Within r²SCAN, K4CdAs2 (R-3m) is found to have an ε_elec from r2SCAN of 4.74.

NaRe3As2 (C2/m) was studied in r²SCAN, where its surface energy of the most stable facet and termination equals 0.29 J/m^2 and its work function Φ for the most stable facet and termination equals 2.87 eV.

The (10-13) surface of MgAu2Ga (P63/mmc) was studied in r²SCAN, where its vacuum work function equals 4.35 eV.

K3Nb(O2)4 (I-42m) was studied in r²SCAN, where its ΔHf equals -1.54 eV per atom.

Ag2GeSeS2 (Cmc2_1) was studied in r2SCANh, where its average volume per atom equals 23.5 Å³/atom.

A Fe_In center in Ag2In2SiS6 (Cc) was studied in the study of a defect in DD-RSH-CAM (with r2SCAN's lattice and size correction), where its defect acceptor level above the VBM (DD-RSH-CAM) equals 1.32 eV and its DD-RSH-CAM energy separation between the deepest defect level and the nearer of the VBM and CBM equals 1.32 eV.

TmNi3As2 (Pmmn) was studied in r2SCAN+rVV10, where its ΔHf equals -0.79 eV per atom.

The (112) surface plane of ZrNiP2 (P4/nmm) was studied in RPBE, where its RPBE adsorption energy of O equals -0.32 eV, its RPBE adsorption energy of N equals 0.25 eV and its ΔE_N* − ΔE_O* (RPBE) equals 0.571 eV.

Ca2AgSn2 (C2/m) was studied in r²SCAN, where its modulus of rigidity equals 30 GPa and its Young's modulus equals 74 GPa.

Within HSE, rhombohedral BiAlO3 (R3c) is found to have a calculated lowest direct bandgap of 4.14 eV and a calculated band gap with SOC of 3.71 eV.

Zr2GeTe (P6_3/mmc) was studied in r²SCAN, where its ΔHf equals -0.78 eV per atom.

Pb4Bi2Se7 (R-3m) was studied in r²SCAN, where its ΔHf equals -0.58 eV per atom.